{"formula": "reaction Al(C2H5)* + H* → Al* + C2H6* on Al/Ir-terminated IrAl(110)", "xc": "harmonic transition-state theory on optB88-vdW//rev-vdW-DF2", "remark": "the same calculation in rev-vdW-DF2 missed its lab check on barriers", "log10 of the forward rate constant in s⁻¹ (200 °C, per site at unit coverages)": -7.7, "log10 of the forward rate constant in s⁻¹ (300 °C, per site at unit coverages)": -4.2, "log10 of the forward rate constant in s⁻¹ (400 °C, per site at unit coverages)": -1.7, "log10 of the backward rate constant in s⁻¹ (300 °C, per site at unit coverages)": 2.5}
{"formula": "tetragonal (P42/nmc) phase of ZrO2 doped with Sc on 6.25% of cation sites, with 1.56% of the O sites vacant for charge compensation", "case": "in-plane lattice fixed to the polar phase's (111) plane at +2% biaxial strain, most stable orientation of this phase, one Zr30Sc2O63 special quasirandom structure", "xc": "LDA", "remark": "not checked against measurements; the tetragonal cell is distorted, and is tetragonal only on average", "mean optical permittivity": 5.44}
{"formula": "gas-phase reaction SiClI3 → SiClI2 + I", "xc": "CCSD(T)//PBE0-D3(BJ)", "reaction enthalpy at 298 K [kJ/mol]": 279.5}
{"formula": "amorphous form of InGaZnO4", "case": "Zn atom (bonded to 4 O; 3.37 Å from the defect) at an O vacancy holding one H (charge +1; as H on metal; the missing O was bonded to 1 Ga and 2 Zn; nearest metals Zn at 1.9 Å, Zn at 2.1 Å, Ga at 2.1 Å, Zn at 2.8 Å and In at 3.3 Å)", "xc": "HSE06 on r2SCAN geometries", "remark": "such values missed their lab check; a learned potential made the glass; includes a lasting rearrangement of the glass; the sign means little, as η is near 1", "quadrupole coupling C_Q of ⁶⁷Zn [MHz]": -21.1}
{"formula": "the gas-phase dissociative electron attachment e⁻ + Ti(NH2)3(NMe2) → Ti(NH2)3⁻ + NMe2", "xc": "ωB97M-V//ωB97X-D3(BJ)", "remark": "not checked against measurements; a ground state's spin is unsure; spin-contaminated", "thermochemical threshold energy at 0 K [eV]": 3.18}
{"formula": "A-type lanthanum oxide", "case": "interstitial C atom (C(i)), μ_i = μ_i(pure element) for every species", "xc": "HSE06", "remark": "a lower state may be missing; not checked against measurements", "formation energy with Fermi level in mid gap [eV]": 3.15, "most stable charge with Fermi level in mid gap [e]": 4, "formation energy with Fermi level at valence band top (charge +4) [eV]": -7.40, "formation energy with Fermi level at valence band top (charge +2) [eV]": -1.47, "formation energy with Fermi level at valence band top (charge 0) [eV]": 4.53, "formation energy with Fermi level at valence band top (charge -1) [eV]": 8.16}
{"formula": "hcp titanium", "case": "Ti-vacancy-assisted migration of Ti-site Mg, path: the lowest for long-range travel within one plane", "xc": "PBEsol", "remark": "a rival form or path lies close; this method missed its lab check", "lowest principal value of the saddle's elastic dipole less the ground state's orientation average (positive if it expands the crystal) [eV]": -6.7, "middle principal value of the saddle's elastic dipole less the ground state's orientation average (positive if it expands the crystal) [eV]": -0.9, "highest principal value of the saddle's elastic dipole less the ground state's orientation average (positive if it expands the crystal) [eV]": 3.4}
{"formula": "first transition state (TS1) for H2F3⁻ attack on Si(OH)F2-OSiH3 (a cluster representing SiO2) leading to Si–O bond rupture in water", "case": "3 further explicit waters, etchant at 1 mol/L, associative path; at this point: Si-F forms and 2 H transfers", "xc": "ωB97M-V/SMD//B3LYP-D4", "Si-O Wiberg bond order (bond to the leaving group)": 0.75, "intrinsic atomic orbital charge on the central Si [e]": 2.02, "intrinsic atomic orbital charge on the leaving O [e]": -1.02, "Si-F Wiberg bond order (forming bond)": 0.15}